Computed values

Q: What does PBE give for monoclinic MgCd₅S₃Se₃ in Pm (remark: doubtful: it includes the strain energy of another functional's geometry)?
A: The formation energy from the elements is -0.74 eV/atom.

Q: What does PBE+U give for tetragonal europium gadolinium sulfide EuGd₂S₄ in I4̄2d?
A: The formation energy from the elements is -2.34 eV/atom.

Task: estimate the PBEsol result for TaWN2 in P-6m2.
Answer: formation energy from the elements -0.80 eV/atom

Task: estimate the PBEsol result for tetragonal indium zinc fluoride In₂ZnF₄ in I4/mmm.
Answer: formation energy from the elements -1.85 eV/atom